Simulation summary

r2SCAN+SOC run on Ta5Mo3 (space group C2/m), (010) surface, 4.8 Å film finished: work function Φ = 3.66 eV